Relaxed structures from a DFT study of Ti on Sn's site in Zn2SnO4 (P4122)

They can include metastable forms and reference structures, such as a clean host or a free molecule. Learned potentials proposed many of the starting structures, and made any amorphous part.

A periodic cell (O64Sn15TiZn32, charge +1, net moment 1 μB), relaxed in DD-RSH-CAM:
112
Lattice="6.133 6.133 -8.6148 6.133 -6.133 -8.6148 -6.133 6.133 -8.6148" pbc="T T T"
Zn 4.716 6.13 -23.682
O 4.534 3.204 -21.634
O 4.552 6.046 -21.596
Zn 6.135 4.741 -21.537
O 7.729 3.204 -21.434
Zn 4.582 7.681 -20.467
O 2.925 4.534 -19.49
Sn 7.587 3.069 -19.387
O 6.222 4.552 -19.433
O 6.223 1.581 -19.322
O 9.07 1.593 -19.275
O 2.926 7.736 -19.286
O 2.943 1.61 -19.159
Zn 4.584 4.573 -18.302
O 4.487 0.087 -17.254
O 7.691 0.096 -17.281
O 7.722 2.933 -17.335
O 1.732 3.08 -17.27
O 1.573 6.262 -17.278
O 1.601 9.093 -17.339
O 10.652 0.054 -17.181
O 1.663 0.174 -17.223
Ti 3.155 1.275 -17.229
Zn 6.131 1.43 -17.243
Sn 9.184 1.449 -17.229
O 4.423 2.898 -17.156
O 4.543 6.225 -17.187
Sn 3.071 7.603 -17.237
Zn 7.67 4.59 -16.16
Zn 1.557 10.704 -16.126
Zn 1.539 4.772 -16.026
O 3.186 1.559 -15.286
O -0.076 1.589 -15.182
O 6.01 1.577 -15.168
O 9.333 1.591 -15.185
O 3.203 7.737 -15.185
Sn -1.455 3.069 -15.089
Sn 4.635 3.066 -15.121
O 6.017 4.539 -15.053
Zn 4.741 6.139 -15.078
Zn -1.42 6.15 -15.072
O -0.09 7.717 -15.121
Sn -1.451 9.201 -15.072
O 3.216 -1.583 -14.97
O 9.331 -1.595 -14.974
Zn 4.736 0.007 -15.031
O -0.111 4.573 -15.014
O 3.197 4.566 -14.96
O -0.094 10.697 -15.036
Zn 1.563 1.541 -14.033
Zn 7.659 1.55 -14.013
Zn 1.549 7.691 -13.993
O 4.528 3.188 -13.062
O 4.553 -2.933 -13.019
O 4.556 -0.091 -12.962
O -1.597 3.199 -13.041
O -1.595 6.049 -12.955
O 4.566 6.042 -12.956
Sn 3.069 -1.453 -12.917
Zn 6.132 -1.4 -12.921
Sn 9.199 -1.446 -12.934
O 1.585 -0.089 -12.889
O 7.706 -0.094 -12.881
Zn -0.006 4.744 -12.917
Sn 3.072 4.683 -12.911
Zn 6.132 4.723 -12.941
O 1.583 6.042 -12.877
O 7.736 -2.952 -12.831
O 1.601 3.194 -12.836
O 7.71 3.207 -12.828
Zn 4.579 1.556 -11.849
Zn -1.547 7.688 -11.83
O 2.934 -1.596 -10.873
O 2.929 4.532 -10.874
O -3.21 4.552 -10.881
Sn 7.619 -3.077 -10.811
O 6.248 -1.608 -10.805
Zn 1.394 0 -10.775
Zn 7.52 0.003 -10.77
Sn 1.453 3.054 -10.785
Sn 7.578 3.069 -10.775
O 0.094 4.546 -10.83
O 6.235 4.573 -10.803
Zn 1.396 6.128 -10.769
O 0.086 1.577 -10.728
O 2.931 1.588 -10.672
O 6.221 1.585 -10.725
O 6.264 -4.549 -10.638
Zn 4.589 -1.55 -9.692
Zn -1.543 4.518 -9.744
Zn 4.576 4.552 -9.701
O 1.576 0.088 -8.67
O 1.596 2.929 -8.731
Zn 6.078 -4.864 -8.615
O 4.554 0.087 -8.572
Zn 0 1.388 -8.625
Sn 3.065 1.444 -8.625
Zn 6.12 1.417 -8.618
O 4.567 -3.225 -8.522
O -1.587 2.937 -8.514
O 4.543 2.922 -8.51
Zn 1.544 4.578 -7.552
O 3.208 1.588 -6.574
O -0.09 1.579 -6.518
Sn -1.445 3.067 -6.46
O 3.198 -1.595 -6.366
O -0.099 4.566 -6.422
Zn 1.555 1.534 -5.414
Sn 3.061 -1.456 -4.321
O 1.578 -0.085 -4.256
Zn -1.543 1.546 -3.219
Zn 1.428 -0.003 -2.167

A periodic cell (O64Sn15TiZn32), relaxed in DD-RSH-CAM with forces of up to 0.11 eV/Å left:
112
Lattice="6.133 6.133 -8.6148 6.133 -6.133 -8.6148 -6.133 6.133 -8.6148" pbc="T T T"
Zn 4.731 6.134 -23.695
O 4.539 3.199 -21.639
O 4.551 6.04 -21.591
Zn 6.134 4.741 -21.537
O 7.732 3.202 -21.439
Zn 4.582 7.677 -20.464
O 2.937 4.547 -19.484
Sn 7.592 3.069 -19.388
O 6.228 4.553 -19.434
O 6.233 1.58 -19.339
O 9.074 1.596 -19.281
O 2.928 7.732 -19.281
O 2.964 1.594 -19.19
Zn 4.585 4.556 -18.292
O 7.698 0.103 -17.282
Zn 6.101 1.428 -17.252
O 1.623 2.899 -17.316
O 7.728 2.937 -17.34
O 1.577 6.224 -17.279
O 1.595 9.073 -17.334
O 1.675 0.137 -17.231
O 4.457 0.137 -17.239
O 10.702 0.104 -17.183
Zn 0.035 1.431 -17.21
Ti 3.069 1.369 -17.236
Sn 9.2 1.455 -17.232
O 4.554 6.224 -17.185
Sn 3.066 7.581 -17.232
O 4.505 2.899 -17.149
Zn 1.545 4.555 -16.173
Zn 7.675 4.588 -16.16
O 3.171 1.59 -15.275
O 9.325 1.595 -15.183
O 3.204 7.732 -15.184
Zn 4.709 0.008 -15.077
O -0.1 1.581 -15.125
O 6.013 1.568 -15.146
Sn -1.46 3.069 -15.077
Sn 4.649 3.064 -15.12
Zn -1.398 6.135 -15.076
Zn 4.738 6.131 -15.08
O -0.091 7.713 -15.124
Sn -1.451 9.198 -15.076
O 3.213 -1.584 -14.973
O 9.334 -1.594 -14.97
O 3.194 4.545 -14.98
O 6.03 4.542 -15.045
O -0.097 4.553 -15.03
O -0.089 10.689 -15.033
Zn 1.559 1.548 -14.03
Zn 7.659 1.542 -14.013
Zn 1.55 7.676 -14.001
O 4.529 3.188 -13.055
O 4.548 -2.932 -13.027
O 4.553 -0.09 -12.974
O -1.601 3.203 -13.026
O -1.586 6.047 -12.963
O 4.559 6.037 -12.973
Sn 3.069 -1.452 -12.921
Sn 9.196 -1.455 -12.917
Zn 6.134 -1.407 -12.914
O 1.585 -0.087 -12.887
O 7.706 -0.095 -12.878
Zn -0.002 4.741 -12.928
Sn 3.069 4.678 -12.933
Zn 6.131 4.723 -12.937
O 1.581 6.04 -12.874
O 7.736 -2.945 -12.795
O 1.593 3.198 -12.825
O 7.715 3.201 -12.823
Zn 4.582 1.551 -11.853
Zn -1.558 7.682 -11.821
O 2.936 -1.589 -10.875
O -3.216 4.548 -10.877
O 2.931 4.54 -10.88
O 6.234 -1.59 -10.807
Zn 1.397 0.002 -10.773
Zn 7.527 -0.002 -10.769
Sn 1.45 3.065 -10.773
Sn 7.578 3.065 -10.771
O 0.088 4.555 -10.818
O 6.231 4.564 -10.81
Zn 1.402 6.134 -10.77
O 6.252 -4.565 -10.706
Sn 7.615 -3.069 -10.73
O 0.09 1.58 -10.726
O 2.931 1.595 -10.667
O 6.221 1.579 -10.722
Zn 4.59 -1.544 -9.69
Zn -1.558 4.58 -9.709
Zn 4.586 4.594 -9.692
O 1.58 0.096 -8.667
O 1.593 2.938 -8.723
O 4.552 0.096 -8.567
Zn -0.001 1.395 -8.622
Zn 6.133 1.395 -8.613
Sn 3.066 1.459 -8.617
O 4.538 -3.194 -8.511
O -1.597 2.94 -8.517
O 4.54 2.938 -8.512
Zn -4.577 4.582 -7.529
Zn 1.546 4.594 -7.543
O 3.201 1.595 -6.567
O -0.089 1.581 -6.513
Sn -1.447 3.067 -6.465
O 3.196 -1.589 -6.359
O -0.101 4.566 -6.426
Zn 1.55 1.551 -5.381
Sn 3.062 -1.451 -4.314
O 1.577 -0.09 -4.26
Zn -1.527 1.542 -3.223
Zn 1.416 0.005 -2.155

A periodic cell (O64Sn15TiZn32, charge +1, net moment 1 μB), relaxed in DD-RSH-CAM with forces of up to 0.16 eV/Å left:
112
Lattice="6.133 6.133 -8.6148 6.133 -6.133 -8.6148 -6.133 6.133 -8.6148" pbc="T T T"
Zn 4.737 6.129 -23.694
O 4.53 3.195 -21.626
O 4.55 6.04 -21.585
Zn 6.138 4.742 -21.546
O 7.731 3.201 -21.423
O 2.936 4.565 -19.503
Sn 7.587 3.065 -19.374
O 6.244 4.571 -19.449
O 6.209 1.586 -19.281
O 9.065 1.587 -19.28
O 2.929 7.735 -19.281
O 2.943 1.561 -19.182
Zn 4.596 4.767 -18.431
O 7.745 0.054 -17.284
O 1.706 2.897 -17.312
O 7.708 2.908 -17.329
O 1.591 6.225 -17.278
O 1.585 9.07 -17.337
O 1.642 0.087 -17.206
O 10.706 0.095 -17.181
O 4.467 0.168 -17.244
Ti 2.974 1.275 -17.234
Zn 6.178 1.256 -17.239
Sn 9.214 1.448 -17.237
O 4.4 3.084 -17.196
O 4.558 6.265 -17.185
Zn 0 7.522 -17.226
Sn 3.06 7.607 -17.228
Zn 1.547 4.573 -16.165
Zn 7.676 4.581 -16.161
Zn 1.54 10.65 -16.107
O 3.189 1.612 -15.304
O 6.003 1.576 -15.213
O 9.328 1.593 -15.191
O 3.205 7.736 -15.179
Zn 4.695 -0.004 -15.064
O -0.091 1.58 -15.143
Sn -1.453 3.068 -15.075
Zn -1.393 6.131 -15.075
Zn 4.745 6.135 -15.081
O -0.088 7.71 -15.122
Sn -1.453 9.187 -15.064
O 3.207 -1.584 -14.969
O 9.337 -1.602 -14.977
Sn 4.652 3.057 -15.045
O -0.089 4.55 -15.032
O 3.204 4.534 -14.973
O 6.02 4.526 -15.044
O -0.096 10.68 -15.018
Zn 7.674 1.547 -14.016
Zn 1.544 1.553 -14.019
Zn 1.548 7.683 -13.998
O 4.552 -2.929 -13.023
O 4.554 -0.085 -12.977
O -1.597 3.205 -13.03
O 4.527 3.179 -13.02
O -1.585 6.044 -12.961
O 4.56 6.038 -12.971
Sn 3.074 -1.455 -12.915
Zn 6.133 -1.409 -12.907
Sn 9.189 -1.449 -12.94
O 1.594 -0.084 -12.893
O 7.698 -0.091 -12.894
Zn -0.003 4.74 -12.928
Sn 3.068 4.686 -12.914
Zn 6.134 4.731 -12.932
O 1.581 6.045 -12.874
O 7.739 -2.944 -12.791
O 1.598 3.203 -12.83
O 7.713 3.201 -12.831
Zn -1.549 1.557 -11.857
Zn 4.58 1.534 -11.821
Zn -1.563 7.672 -11.815
O 2.935 -1.594 -10.869
O 2.937 4.538 -10.873
O -3.219 4.55 -10.882
O 6.248 -1.595 -10.795
Zn 1.418 0.017 -10.778
Zn 7.525 0.005 -10.772
Sn 1.453 3.072 -10.776
Sn 7.576 3.068 -10.776
O 0.093 4.565 -10.815
O 6.231 4.567 -10.815
Zn 1.423 6.132 -10.791
O 6.253 -4.558 -10.684
Sn 7.627 -3.07 -10.734
O 0.091 1.585 -10.729
O 2.925 1.59 -10.663
O 6.223 1.579 -10.716
Zn 4.595 -1.544 -9.69
Zn -1.561 4.569 -9.726
Zn 4.591 4.579 -9.682
O 1.578 0.087 -8.665
O 1.588 2.922 -8.725
Zn 6.13 -4.703 -8.611
O 4.555 0.089 -8.565
Zn 0.013 1.418 -8.616
Sn 3.066 1.446 -8.614
O 4.546 -3.201 -8.512
O 4.537 2.927 -8.502
O -1.602 2.959 -8.511
Zn 1.556 4.552 -7.533
O 3.202 1.587 -6.565
O -0.089 1.585 -6.51
Sn -1.446 3.071 -6.461
O 3.199 -1.596 -6.365
O -0.103 4.576 -6.43
Zn 1.553 1.556 -5.387
Sn 3.063 -1.453 -4.319
O 1.577 -0.092 -4.276
Zn -1.528 1.549 -3.223
Zn 1.398 0.01 -2.21

A periodic cell (O64Sn15TiZn32, charge +1, net moment 1 μB), relaxed in HSE06:
112
Lattice="6.133 6.133 -8.6148 6.133 -6.133 -8.6148 -6.133 6.133 -8.6148" pbc="T T T"
Zn 4.725 6.134 -23.681
O 6.052 4.571 -23.647
O 4.54 3.203 -21.626
O 4.559 6.065 -21.599
Zn 6.133 4.751 -21.537
O 7.72 3.203 -21.444
Zn 4.575 7.688 -20.467
O 2.931 4.552 -19.484
Sn 7.579 3.071 -19.387
O 6.206 4.56 -19.434
O 6.201 1.578 -19.314
O 9.07 1.588 -19.287
O 2.928 7.73 -19.294
O 2.95 1.585 -19.178
Zn 4.578 4.584 -18.311
O 4.491 0.077 -17.261
O 7.684 0.083 -17.28
O 7.709 2.932 -17.324
O 1.75 3.01 -17.263
O 1.566 6.231 -17.283
O 1.594 9.086 -17.327
O 1.649 0.134 -17.216
O 10.679 0.058 -17.184
Ti 3.126 1.252 -17.23
Zn 6.123 1.415 -17.245
Sn 9.189 1.441 -17.232
O 4.398 2.916 -17.172
O 4.553 6.21 -17.184
Sn 3.069 7.588 -17.234
Zn 7.674 4.588 -16.16
Zn 1.548 4.69 -16.081
Zn 1.557 10.687 -16.122
O 3.185 1.55 -15.27
O -0.057 1.586 -15.181
O 6.018 1.574 -15.18
O 9.331 1.586 -15.176
O 3.205 7.73 -15.172
Sn -1.448 3.073 -15.089
Sn 4.631 3.069 -15.116
O 6.029 4.542 -15.056
Zn -1.403 6.15 -15.074
Zn 4.749 6.141 -15.077
O -0.072 7.712 -15.122
Sn -1.444 9.199 -15.077
O 3.217 -1.572 -14.979
O 6.05 -1.559 -15.033
O 9.331 -1.588 -14.988
Zn 4.739 0.007 -15.029
O -0.087 4.573 -15.024
O 3.193 4.571 -14.972
Zn 1.571 1.549 -14.028
Zn 7.66 1.553 -14.018
Zn 1.556 7.689 -13.997
O 4.561 -2.934 -13.006
O 4.564 -0.077 -12.958
O -1.588 3.2 -13.031
O 4.534 3.188 -13.047
O -1.584 6.064 -12.961
O 4.576 6.062 -12.956
Sn 3.066 -1.445 -12.914
Zn 6.133 -1.399 -12.909
Sn 9.198 -1.433 -12.937
O 1.576 -0.071 -12.888
O 7.694 -0.076 -12.883
Sn 3.073 4.697 -12.913
Zn 6.131 4.73 -12.944
Zn -0.002 4.755 -12.924
O 1.575 6.062 -12.869
O 7.733 -2.948 -12.827
O 1.595 3.197 -12.844
O 7.705 3.203 -12.841
Zn 4.572 1.561 -11.845
Zn -1.561 7.69 -11.83
O 2.934 -1.586 -10.86
O 2.93 4.543 -10.863
O -3.212 4.559 -10.873
Sn 7.627 -3.074 -10.785
O 6.238 -1.603 -10.793
Zn 1.383 0.002 -10.774
Zn 7.512 0.008 -10.772
Sn 1.445 3.057 -10.783
Sn 7.569 3.069 -10.774
O 0.078 4.556 -10.831
O 6.22 4.581 -10.808
Zn 1.385 6.131 -10.767
O 0.068 1.573 -10.727
O 2.929 1.582 -10.68
O 6.203 1.579 -10.722
O 6.254 -4.555 -10.636
Zn 4.584 -1.548 -9.692
Zn -1.549 4.515 -9.743
Zn 4.576 4.557 -9.701
O 1.569 0.076 -8.67
O 1.587 2.931 -8.719
Zn 6.106 -4.834 -8.61
O 4.56 0.074 -8.569
Zn 0 1.383 -8.623
Sn 3.066 1.441 -8.62
Zn 6.122 1.401 -8.616
O 4.566 -3.213 -8.532
O -1.582 2.938 -8.524
O 4.552 2.927 -8.523
Zn 1.548 4.574 -7.551
O 3.205 1.584 -6.559
O -0.073 1.575 -6.515
Sn -1.437 3.068 -6.46
O 3.197 -1.584 -6.379
Zn 1.559 1.547 -5.403
Sn 3.063 -1.446 -4.325
O 1.57 -0.072 -4.261
Zn -1.537 1.554 -3.212
Zn 1.422 -0.001 -2.177
